Simulation summary

crystal  symmetry  system  method  remark  result  experiment
BeCd3S2Te2  R3m  -  MACE-MPA-0 (machine-learned potential)  -  G_VRH 15.97 GPa; VRH Young's modulus 43.03 GPa; second-order elastic constant C11 68.40 GPa; second-order elastic constant C12 31.94 GPa; second-order elastic constant C13 33.35 GPa; second-order elastic constant C33 93.47 GPa  -
HfNi3Si4  Pm  -  PET-OMat-S (machine-learned potential)  -  formation energy per atom -0.4 eV/atom  -
BaLaFeTaO6  Cm  -  DFT-r2SCAN  -  formation energy per atom -3.0 eV/atom  -
Ge2Zn2SeTe3  P3m1  -  r2SCAN+rVV10  -  crystallographic density Dx 4.798 g/cm3; mean NN distance 2.614 Å; lattice parameter along the a axis 4.075 Å; c-axis lattice parameter 17.75 Å; ⟨d⟩ from the Ge site to its 3 NNs 2.781 Å  -
Ga3Al2N4Sb  Cm  +3% biaxial strain in the (001) plane, other dimensions held  DFT-PBEsol  -  mean NN distance 2.044 Å; minimum first-shell distance around N 1.969 Å; maximum first-shell bond length around nitrogen 2.115 Å  -
Mo4CuGeC2  P-6m2  -  MACE-MPA-0 (machine-learned potential)  -  G_VRH 68.70 GPa; VRH Young's modulus 180.4 GPa; second-order elastic constant C11 272.8 GPa; second-order elastic constant C12 116.1 GPa; second-order elastic constant C13 127.9 GPa; second-order elastic constant C33 183.5 GPa  -
beta-MoB  Cmcm  -0.8% uniaxial strain along [010]  r2SCAN+D3(BJ)-ATM  -  energy relative to the unstrained structure 0.914 meV/atom; uniaxial normal stress (compression negative) -3.661 GPa  -
C22H24S2  P-1  at 2 GPa  DFT (LDA)  doubtful: the result may owe much to the strain of another method's geometry  electron effective mass m* 3.91 m₀  -
CaCu3Si2  P6/mmm  -  rMS-RPBEl  -  formation energy per atom -0.2 eV/atom  -
Y4CNS2  P2/m  +0.8% biaxial strain in the (001) plane  DFT-r2SCAN  -  maximum first-shell bond length around nitrogen 2.520 Å; (001) out-of-plane strain -0.490 %  -
C6H2Cl4  P21/c  -  rVV10  -  electron effective mass m* 2.03 m₀  -
TaNbPd  P4/nmm  -  DFT-PBEsol  -  electronic density of states near the Fermi level (within about 0.2 eV) 0.766 states/eV per atom  -
TiMo2TaSi4  Pmm2  -  DFT-HSE06  doubtful  electronic density of states near the Fermi level (within about 0.2 eV) 0.265 states/eV per atom  -
Zr3PdSi3  C2/m  -  DFT-r2SCAN  -  crystallographic density Dx 6.375 g/cm3; mean NN distance 2.547 Å; lattice parameter along the a axis 10.17 Å; unit-cell parameter b 3.905 Å; c-axis lattice parameter 12.97 Å; conventional unit-cell parameter β 110.1 deg  -
Ag2Zn2AlGaS6  P1  -  DFT-r2SCAN  -  orientationally averaged effective hole mass (harmonic average) 1.191 m₀; G_VRH 25.99 GPa; VRH Young's modulus 69.58 GPa; Poisson's ratio (Hill) 0.339; longitudinal sound velocity vl (polycrystalline) 5.017 km/s  -
NbCoNi2Si5  Imm2  -  DFT-PBEsol  -  formation energy per atom -0.5 eV/atom  -
Cd6SSe2Te3  Pm  -  DFT-PBEsol  -  orientationally averaged effective hole mass (harmonic average) 0.127 m₀  -
BaRuPF  P4/nmm  -  DFT-r2SCAN  -  theoretical VBM–CBM gap 0.0 eV  -
Ga2PSb  P3m1  -  HISS  -  theoretical VBM–CBM gap 0.3 eV  -
TaAlSi  P21/m  -  CHGNet 0.3.0 (machine-learned potential)  -  volume 16 Å³/atom  -
B1 potassium bromide  -  -3% uniaxial strain along [111]  DD-RSH-CAM  -  theoretical minimum direct band gap 7.576 eV  unstrained KBr (Fm-3m): band gap 7.4 eV
Cr6WSi  Pm-3  -  PBEsol+DMFT  -  theoretical VBM–CBM gap 0.0 eV  -
MoMn2Al5  I4/mmm  -4.5% uniaxial strain along [100], other dimensions held  DFT-PBEsol  -  electronic density of states near the Fermi level (within about 0.2 eV) 0.544 states/eV per atom; near-EF spin polarization -5.28 %; largest on-site spin moment 1.996 μB; energy relative to the unstrained structure 19.57 meV/atom; uniaxial normal stress (compression negative) -10.64 GPa  -
CrBrI2  Amm2  -  rVV10  not the ground state; without LO-TO splitting  highest optical phonon frequency at Γ 283 cm⁻¹  -
ScNi2Zn  P4/mmm  -  r2SCAN+rVV10  -  electronic density of states near the Fermi level (within about 0.2 eV) 0.423 states/eV per atom; Fermi velocity averaged over the Fermi surface 4.667 10⁵ m/s  -
MnReIr8  P4/m  spins 120° spiral  DFT-PBEsol  doubtful  ΔE vs. the calculation with initially parallel spins 19.86 meV per Mn atom  -
Ta4Pt5Pd  P4/mmm  +4.5% uniaxial strain along [100]  PBEsol+SOC  -  theoretical VBM–CBM gap 0.0 eV  -
Y4Co4InGa  C2  spins ferromagnetic  DFT (LDA)  -  net magnetization 0.0 Bohr magnetons per atom  -
MgIn2SeSTe2  P1  P1 order with 50% unlike pairs  DFT-PBEsol  -  theoretical VBM–CBM gap 0.2 eV  -
Cs2PdTe2  Immm  -  WC  -  orientationally averaged effective hole mass (harmonic average) 0.611 m₀  -
Y2Ru3Cu  R-3m  +1.2% biaxial strain in the (0001) plane  DFT-PBEsol  -  volume 17 Å³/atom  -
SrCdW2O8  I-4  -  RPA@r2SCAN  -  formation energy per atom -2.4 eV/atom  -